Calculated properties

[r²SCAN molecular dynamics] hydroxylated α-Al2O3(0001), with 5.1 terminal OH and 5.1 bridging OH per nm², recoil ejection of OH from the surface, kick along the outward normal to the group OH as a whole, which has 1 O-Al bond to the surface and whose O lies 0.61 Å below the highest atom, 1.37 nm² cell at 0 K, one trajectory after a recoil of 6.835 eV: vertical displacement of OH at 6.39 fs = 0.53 angstrom, vertical displacement of OH at 14.08 fs = 1.05 angstrom, vertical displacement of OH at 23.03 fs = 1.52 angstrom, vertical displacement of OH at 36.53 fs = 2.05 angstrom, vertical displacement of OH at 51.53 fs = 2.52 angstrom